Computed values

With PBEsol + defect scattering theory, we obtain for substitutional Rh in cubic silver (Fm-3m, No. 225) a Δρ<sub>0</sub>/c in the dilute limit of 2.87 μΩ cm per at.%. Calculations on Mn on the Si site in beta-silicon nitride (charge -2, spin 5/2, about Cs symmetry, nucleus: N with 3 Si at 1.73 to 1.76 Å, 3.05 Å from the atom with the most spin) with r2SCAN on HSE06 geometries yield a ¹⁴N quadrupole coupling constant e²qQ/h of -2.35 MHz and a net unpaired spin inside the atomic Voronoi polyhedron of 0.019 electrons.